evGW@r2SCAN run on C₁₀H₁₂N₂ (P2₁/c) finished: theoretical band gap = 7.1 eV